First-principles data

Task: estimate the TASK result for hexagonal WMnP$_2$ [P6$_3$/mmc, #194].
Answer: net spin moment 0.63 Bohr magnetons per atom

Q: What does GGA-PBEsol give for hexagonal GaPtMg [P6$_3$/mmc, #194]?
A: The ΔH$_f$ is -0.68 eV atom⁻¹.

Q: What does GGA-PBEsol give for triclinic FeAlAg$_2$Cl$_6$I$_2$ [P1, #1] (1 + 1 superlattice)?
A: The direction-averaged hole mass m$_h$ (harmonic mean) is 1.455 m0 and the maximum local spin moment is 3.569 μ_B.

Task: estimate the PET-MAD-S 1.6 (machine-learned potential) result for Hg2ZnCdS4 [Cm] (1 + 1 superlattice).
Answer: θ$_D$ from elastic constants 197.2 K

Q: What does r2SCAN+D4 give for InSe [Pnnm]?
A: The volume is 26.8 Å³ per atom.

Task: estimate the HSE12 result for monoclinic NiPdFe$_3$Mn [Pm, #6].
Answer: net spin moment 2.38 Bohr magnetons per atom

Q: What does MS-PBEl give for WC-type RuB?
A: The ΔH$_f$ is -0.31 eV atom⁻¹.

Task: estimate the LDA result for orthorhombic NiAu$_2$Li$_2$ [Pmmn, #59] (2 + 2 superlattice) (remark: doubtful: the average over energy may be far from the value at the Fermi level itself, and can even change the other way).
Answer: near-Fermi-level density of states (DOS, window half-width ≈ 0.4 eV) 0.648 states/eV per atom

Q: What does MACE-MPA-0 (machine-learned potential) give for orthorhombic Ni$_3$Cu$_3$Ti$_4$ [Cmmm, #65] (1 + 1 superlattice)?
A: The ΔH$_f$ is -0.23 eV atom⁻¹.

Q: What does r2SCAN+rVV10 give for orthorhombic PtGe$_2$ [Pnnm, #58]?
A: The ΔH$_f$ is -0.33 eV atom⁻¹.

Task: estimate the r²SCAN result for trigonal Pb$_2$H$_2$O$_2$ClBr [P3m1, #156].
Answer: mass density 6.003 g/cm3, mean distance to the closest neighbouring atom 1.818 Å, cell length a 4.192 Å, length of lattice vector c 10.25 Å and mean Pb–neighbor distance (3 nearest neighbors) 2.506 Å

Q: What does GGA-PBEsol give for Ti2ZnCdMg4 [P4/mmm] (1 + 1 superlattice) (remark: not the ground state; doubtful)?
A: The volume is 18.5 Å³ per atom.

Q: What does r²SCAN give for tetragonal SnCo$_2$Mn$_4$Si [P$\bar{4}$m2, #115] (1 + 1 superlattice)?
A: The net spin moment is 1.84 Bohr magnetons per atom.

Task: estimate the GGA-PBEsol result for orthorhombic PdNiCuTa [Pmm2, #25] (2 + 2 superlattice).
Answer: ΔH$_f$ -0.23 eV atom⁻¹

Task: estimate the HSE result for monoclinic RbCsH$_2$Te$_2$ [P2$_1$/m, #11] (2 + 2 superlattice).
Answer: direction-averaged hole mass m$_h$ (harmonic mean) 0.856 m0

Q: What does r²SCAN give for orthorhombic WTiSi$_2$O$_8$ [Imm2, #44] (1 + 1 superlattice)?
A: The mass density is 6.170 g/cm3, the mean distance to the closest neighbouring atom is 1.792 Å, the cell length a is 6.131 Å, the b-axis lattice constant is 6.177 Å, the length of lattice vector c is 5.911 Å and the mean W–neighbor distance (6 nearest neighbors) is 1.985 Å.

Task: estimate the GGA-PBEsol result for orthorhombic ordered ZrTe$_{0.5}$Se$_{0.5}$ [Pmc2$_1$, #26].
Answer: ΔH$_f$ -1.11 eV atom⁻¹

Task: estimate the GGA-PBEsol result for tetragonal ordered Si$_{0.5}$Ge$_{0.5}$O$_2$ [I$\bar{4}$, #82] (1 + 1 superlattice) (remark: doubtful: two programs disagree under PBEsol).
Answer: direction-averaged hole mass m$_h$ (harmonic mean) 5.444 m0

Task: estimate the r²SCAN result for monoclinic Al$_2$InNAsP [Pc, #7] (2 + 2 superlattice).
Answer: volume 19.4 Å³ per atom

Task: estimate the r²SCAN result for orthorhombic GaAlFe$_2$Co$_4$ [Pmmn, #59] (2 + 2 superlattice).
Answer: net spin moment 1.28 Bohr magnetons per atom

Q: What does GGA-PBEsol give for Zn2SSe [I-42d]?
A: The ΔH$_f$ is -0.74 eV atom⁻¹.

Task: estimate the HSE result for Mg3ZnSe2S2 [Pm] (2 + 2 superlattice).
Answer: theoretical VBM–CBM gap 3.35 eV

Task: estimate the HSE result for monoclinic PtIrNb$_2$Si$_2$ [P2$_1$/c, #14] (2 + 2 superlattice).
Answer: near-Fermi-level density of states (DOS, window half-width ≈ 0.4 eV) 0.317 states/eV per atom

Q: What does GGA-PBEsol give for NdSeF [P4/nmm]?
A: The net spin moment is 1.00 Bohr magnetons per atom.